Calculated properties

| Formula | Symmetry | observed | Method | Result |
|---|---|---|---|---|
| Rh2O3(II)-type alumina | - | Al2O3 (corundum, R-3c): density = 4 g/cm³ (298 K) | r2SCAN meta-GGA | density 4.072 g/cm³; mean distance to the nearest neighbour 1.857 Å; lattice constant a 7.018 Å; lattice constant b 4.798 Å; lattice constant c 4.939 Å; mean distance from Al to its 6 nearest neighbours 1.925 Å |
| orthorhombic yttrium copper selenide (YCuSe2) | Pnma | YCuSe2 (trigonal, P-3): density = 5.57 g/cm³ (X-ray) | r2SCAN meta-GGA | density 5.492 g/cm³; mean distance to the nearest neighbour 2.518 Å; lattice constant a 14.00 Å; lattice constant b 4.103 Å; lattice constant c 6.535 Å; mean distance from the Y site to its 9 nearest neighbours 3.045 Å |
| orthorhombic barium strontium tin sulfide (BaSrSnS4) | Ama2 | - | HSE06 hybrid DFT | density 3.843 g/cm³; mean distance to the nearest neighbour 2.576 Å; lattice constant a 9.916 Å; lattice constant b 10.71 Å; lattice constant c 7.681 Å; mean distance from Sr to its 7 nearest neighbours 3.155 Å |
| cubic intermetallic MgScPtZn | F-43m | - | r2SCAN meta-GGA | density 8.078 g/cm³; mean distance to the nearest neighbour 2.803 Å; lattice constant a 6.472 Å; mean distance from the Zn site to its 8 nearest neighbours 2.803 Å |
| CdHe2SnF6 | Fm-3m | - | r2SCAN meta-GGA | density 4.005 g/cm³; mean distance to the nearest neighbour 2.192 Å; lattice constant a 8.367 Å; mean distance from the Sn site to its 6 nearest neighbours 1.969 Å |
| hexagonal lithium vanadium oxide (LiVO2) | P6_3/mmc | LiVO2 (R-3m): density = 4.4 g/cm³ | r2SCAN meta-GGA | density 4.623 g/cm³; mean distance to the nearest neighbour 2.002 Å; lattice constant a 2.721 Å; lattice constant c 10.07 Å; mean distance from the V site to its 6 nearest neighbours 1.990 Å |
| RbKSeS | P3m1 | - | r2SCAN meta-GGA | density 2.801 g/cm³; mean distance to the nearest neighbour 2.809 Å; lattice constant a 5.197 Å; lattice constant c 5.971 Å; mean distance from the Rb site to its 6 nearest neighbours 3.522 Å |
| tetragonal Li2AgAsS4 | I-42m | - | r2SCAN meta-GGA | density 3.247 g/cm³; mean distance to the nearest neighbour 2.286 Å; lattice constant a 5.642 Å; lattice constant c 10.44 Å; mean distance from the Ag site to its 8 nearest neighbours 3.211 Å |